Calculated properties

1. gaseous Rh(MeCp)2, name: bis(methylcyclopentadienyl)rhodium: binary-encounter-Bethe (BEB) theory on G0W0 levels//ωB97X-D3(BJ) (remark: not checked against measurements) k_ion (Maxwellian electrons, k_BT = 2 eV) 3.4e-15 m³/s, k_ion (Maxwellian electrons, k_BT = 3 eV) 1.6e-14 m³/s, k_ion (Maxwellian electrons, k_BT = 5 eV) 7.4e-14 m³/s, k_ion (Maxwellian electrons, k_BT = 10 eV) 3.1e-13 m³/s
2. gaseous Au(PMe3), name: (trimethylphosphine)gold: binary-encounter-Bethe (BEB) theory on G0W0 levels//ωB97X-D3(BJ) (remark: not checked against measurements) k_ion (Maxwellian electrons, k_BT = 2 eV) 2.3e-15 m³/s, k_ion (Maxwellian electrons, k_BT = 3 eV) 1e-14 m³/s, k_ion (Maxwellian electrons, k_BT = 5 eV) 4.4e-14 m³/s, k_ion (Maxwellian electrons, k_BT = 10 eV) 1.8e-13 m³/s
3. gaseous SiMe(OH)3, name: trihydroxy(methyl)silane: binary-encounter-Bethe (BEB) theory on G0W0 levels//ωB97X-D3(BJ) (remark: not checked against measurements) k_ion (Maxwellian electrons, k_BT = 2 eV) 1.2e-16 m³/s, k_ion (Maxwellian electrons, k_BT = 3 eV) 1.3e-15 m³/s, k_ion (Maxwellian electrons, k_BT = 5 eV) 1.1e-14 m³/s, k_ion (Maxwellian electrons, k_BT = 10 eV) 6.8e-14 m³/s
4. gaseous W(CO)5(thf), name: pentacarbonyl(tetrahydrofuran)tungsten: binary-encounter-Bethe (BEB) theory on Hartree-Fock orbitals with an ωB97M-V threshold (remark: not checked against measurements; its ionization threshold is unsure) k_ion (Maxwellian electrons, k_BT = 2 eV) 1.5e-15 m³/s, k_ion (Maxwellian electrons, k_BT = 3 eV) 8e-15 m³/s, k_ion (Maxwellian electrons, k_BT = 5 eV) 3.9e-14 m³/s, k_ion (Maxwellian electrons, k_BT = 10 eV) 1.9e-13 m³/s